Computed values

HSE predicts that a neutral Zn vacancy in HfTiZn2 (Fm-3m) (32-atom cell) has a density of states within about 0.4 eV of the Fermi level of 0.478 states/eV per atom.
r²SCAN gives a neutral Nb-on-vanadium antisite (site 2 of 3) in NbVC (P3m1) (36-atom supercell) a density of states within about 0.4 eV of the Fermi level of 0.516 states/eV per atom.
DFT-LDA predicts that neutral interstitial In in In<sub>4</sub>Ga<sub>3</sub>Te<sub>6</sub>Se (P-1) (28-atom supercell) has a density of states within about 0.4 eV of the Fermi level of 0.426 states/eV per atom.
HSE predicts that a neutral Zr-on-Nb antisite in ZrTi<sub>4</sub>NbN<sub>6</sub> (P3m1) (48-atom supercell) (remark: doubtful: the cells may differ in a second way, such as a distortion that only some of them made, so their differences needn't come from the stated change) has a density of states within about 0.4 eV of the Fermi level of 0.318 states/eV per atom.
GGA-PBEsol gives Mg<sub>14</sub>CrGa (P-6m2) a density of states within about 0.4 eV of the Fermi level of 0.404 states/eV per atom, a spin polarisation near the Fermi level of -9.16 % and a largest spin moment on one atom of 3.880 μB.
GAM gives Y<sub>2</sub>Cu<sub>2</sub>Te (P-6m2) a density of states within about 0.4 eV of the Fermi level of 0.648 states/eV per atom.
DFT-LDA gives a neutral vacant Sb site in USbTe (P4/nmm) (24-atom supercell) a density of states within about 0.4 eV of the Fermi level of 2.434 states/eV per atom, a spin polarisation near the Fermi level of 83.23 % and a largest spin moment on one atom of 2.346 μB.
r2SCAN+rVV10 predicts that a neutral vacant S site (site 3 of 5) in Ti<sub>2</sub>Mo<sub>2</sub>S<sub>5</sub>Te<sub>3</sub> (P3m1) (36-atom supercell) has a density of states within about 0.4 eV of the Fermi level of 0.319 states/eV per atom.
HSE gives W-site Sr in W<sub>2</sub>B (I4/mcm) (1 out of 16) a density of states within about 0.4 eV of the Fermi level of 0.388 states/eV per atom.
GGA-PBEsol predicts that N-site C (site 1 of 2) in Ga<sub>5</sub>AlN<sub>2</sub>As<sub>4</sub> (Cm) (1 out of 6) (remark: doubtful: it relaxed to a cell whose proportions differ from the given one's by over 8%) has a density of states within about 0.4 eV of the Fermi level of 0.121 states/eV per atom.
TM predicts that a neutral Mg-on-Rh antisite in Mg<sub>2</sub>RhIn<sub>3</sub> (Pmma) (24-atom supercell) has a density of states within about 0.4 eV of the Fermi level of 0.316 states/eV per atom.
r2SCAN+SOC gives Zn substituting for Pt in Mg4PtSi2 (R-3m) (1 in 4) a density of states within about 0.4 eV of the Fermi level of 0.295 states/eV per atom.
GGA-PBEsol predicts that Al-site Sn in Ni<sub>5</sub>Al (P-62m) (1 out of 6) has a density of states within about 0.4 eV of the Fermi level of 1.423 states/eV per atom, a spin polarisation near the Fermi level of -17.66 %, a net spin moment of the cell of 5.107 μB and a largest spin moment on one atom of 0.221 μB.
r2SCAN+SOC gives CaYCu<sub>2</sub>Ge<sub>2</sub> (P-3m1) a density of states within about 0.4 eV of the Fermi level of 0.468 states/eV per atom.
GGA-PBEsol gives LaAu2Ge2 (P4/nmm) a density of states within about 0.4 eV of the Fermi level of 0.354 states/eV per atom.
AM05 gives Si-site Sb in Zr<sub>5</sub>Si<sub>3</sub> (P-31m) (1 out of 18) a density of states within about 0.4 eV of the Fermi level of 0.552 states/eV per atom.